RbAmO₂F₂ (space group #166), (11-20) facet, 8.5 Å film by hybrid DFT (HSE06) (remark: doubtful) => calculated electronic band gap 2.90 eV
Ti₄CrAlC₂ (space group #187), (11-20) facet, 4.5 Å film by MACE-MPA-0 (machine-learned potential) => surface energy σ 2.24 J m-2
ScPdSi, (11-20)-oriented slab, about 11 Å thick (on the ordered crystal's own axes), with Ni for the outermost Pd by HSEsol => calculated electronic band gap 0.00 eV
V₃Te₂ (space group #139), neutral vacant Te site (Va_Te), 25-atom cell, Te-rich by HSE06+D3(BJ) (remark: doubtful: it includes the strain energy of another functional's geometry) => formation energy E_f 2.00 eV